{"compound": "orthorhombic AsCuPbS₃", "space_group": "#31", "system": "point defect V_As⁰ (site 2 of 2), relative to the pure elements, supercell of 24 atoms", "method": "r²SCAN", "formation energy E_f [eV]": 2.61}
{"compound": "tetragonal Be₂CuGaTe₄", "space_group": "#121", "system": "point defect In_Ga, 1 in every 4 substituted", "method": "N12-SX", "calculated widest DOS gap near the Fermi level E_F [eV]": 1.589, "calculated E_LUMO − E_HOMO [eV]": 1.589}
{"compound": "orthorhombic Co₅V₃", "space_group": "#65", "system": "point defect v_Co⁰ (site 1 of 3), periodic cell with 32 atoms", "method": "r²SCAN", "electronic density of states near the Fermi level (within about 0.4 eV) [states/eV per atom]": 0.930, "degree of spin polarisation around E_F [%]": 6.93, "cell spin magnetic moment [Bohr magnetons]": 8.593, "maximum atom-resolved spin moment [Bohr magnetons]": 1.174}
{"compound": "Cu₂LaSi₂Y", "system": "film, in (112̄0) orientation,, thickness: approx. 8 Å, indexing: ordered cell", "method": "GGA-PBEsol", "electron work function [eV]": 3.61}
{"compound": "Ba8AuIn2", "space_group": "C2/m", "method": "r2SCAN+D4+SOC", "calculated energy band gap [eV]": 0.00}
{"compound": "rhombohedral Au₄LaMgZn₂", "space_group": "#166", "system": "point defect V_La⁰, periodic cell with 32 atoms", "method": "r²SCAN", "electronic density of states near the Fermi level (within about 0.4 eV) [states/eV per atom]": 0.386}
{"compound": "hexagonal PtRh₅", "space_group": "#189", "system": "point defect V_Pt⁰, 36-atom supercell, Rh-rich conditions", "method": "PET-OMat-S (machine-learned potential)", "formation energy E_f [eV]": 1.71}
{"compound": "tetragonal magnesium indium selenide (MgIn₂Se₄)", "space_group": "#82", "system": "point defect Ge_In (site 1 of 2), 1 in every 10 substituted", "method": "r²SCAN", "substitution energy [eV]": 1.94}